1. aqueous conversion of [LaCl2(OH)(H2O)4] (distorted pentagonal bipyramidal, singlet) to [LaCl2(OH)(H2O)5] (dodecahedral, singlet), H₂O(l) used to balance the equation: LC-ωPBE-D3(BJ)/SMD//B3LYP-D4 with no outer waters (remark: not checked against measurements) standard Gibbs energy change at 25 °C 10.1 kJ mol⁻¹
2. the aqueous conversion of [Sr(C6H6O7)(H2O)6] (square antiprismatic, singlet, ligand bound by 2 carboxyl O, protonated at alcohol O and carboxyl O) to [Sr(C6H6O7)(H2O)7] (square antiprismatic, singlet, ligand bound by 1 carboxyl O, protonated at alcohol O and carboxyl O), balanced by liquid water; ligand, in any protonation state: citrate: ωB97M-V/SMD//B3LYP-D4 with 12 explicit outer waters and a learned potential's vibrations (remark: not checked against measurements; unsure by about 10 kJ/mol) standard Gibbs energy change at 25 °C 7.0 kJ mol⁻¹
3. the aqueous conversion of [Cu(H2P2O7)(H2O)2]⁻ (seesaw, singlet, ligand bound by 2 phosphoryl O, protonated at phosphoryl O ×2) to [Cu(H2P2O7)(H2O)]⁻ (trigonal planar, singlet, ligand bound by 2 phosphoryl O, protonated at phosphoryl O ×2), balanced by liquid water; ligand, in any protonation state: pyrophosphate: ωB97M-V/SMD//B3LYP-D4 with 12 explicit outer waters and a learned potential's vibrations (remark: not checked against measurements; unsure by about 10 kJ/mol) standard Gibbs energy change at 25 °C 6.0 kJ mol⁻¹
4. aqueous conversion of [Sb(C3H2O4)(OH)4]⁻ (octahedral, singlet, ligand bound by 2 carboxyl O) to [Sb(C3H3O4)(OH)5]⁻ (octahedral, singlet, ligand bound by 1 carboxyl O, protonated at carboxyl O), balanced by liquid water; ligand, in any protonation state: malonate: ωB97M-V/SMD//B3LYP-D4 with no outer waters (remark: not checked against measurements) standard Gibbs energy change at 25 °C 17.4 kJ mol⁻¹
5. aqueous conversion of [Y(C2H4O7P2)(H2O)4]⁻ (capped trigonal prismatic, singlet, ligand bound by 3 phosphoryl O, protonated at alcohol O) to [Y(C2H5O7P2)(OH)(H2O)5]⁻ (square antiprismatic, singlet, ligand bound by 2 phosphoryl O, protonated at alcohol O and phosphoryl O), balanced by liquid water; ligand, in any protonation state: 1-hydroxyethane-1,1-diphosphonate: r²SCAN-D4/SMD//B3LYP-D4 with no outer waters (remark: not checked against measurements) standard Gibbs energy change at 25 °C 23.3 kJ mol⁻¹
6. aqueous conversion of [Cu(H2O2)(O2)(H2O)4]⁺ (octahedral, triplet, ligand bound by 1 O and 1 OH, protonated at O and coordinated O) to [Cu(H2O2)(O2)(H2O)3]⁺ (octahedral, singlet, ligand bound by 2 O and 1 OH, protonated at O and coordinated O), balanced by liquid water; ligand, in any protonation state: peroxide: PBE0-D3(BJ)/SMD//B3LYP-D4 with no outer waters (remark: not checked against measurements; a ligand is largely a radical, so the oxidation state is only formal) standard Gibbs energy change at 25 °C 80.5 kJ mol⁻¹
7. aqueous conversion of [Ti(C6H6O7)(OH)(H2O)2] (distorted octahedral, doublet, ligand bound by 1 alcohol OH and 2 carboxyl O, protonated at carboxyl O and coordinated alcohol O) to [Ti(C6H5O7)(H2O)4] (pentagonal bipyramidal, doublet, ligand bound by 1 alcohol O and 2 carboxyl O, protonated at carboxyl O), balanced by liquid water; ligand, in any protonation state: citrate: r²SCAN-D4/SMD//B3LYP-D4 with no outer waters (remark: not checked against measurements) standard Gibbs energy change at 25 °C 14.8 kJ mol⁻¹
8. aqueous conversion of [Ce(SO4)(OH)(H2O)7]⁺ (tricapped trigonal prismatic, singlet, ligand bound by 1 sulfuryl O) to [Ce(SO4)(OH)(H2O)5]⁺ (square antiprismatic, singlet, ligand bound by 2 sulfuryl O), balanced by liquid water; ligand, in any protonation state: sulfate: LC-ωPBE-D3(BJ)/SMD//B3LYP-D4 with no outer waters (remark: not checked against measurements) standard Gibbs energy change at 25 °C -27.9 kJ mol⁻¹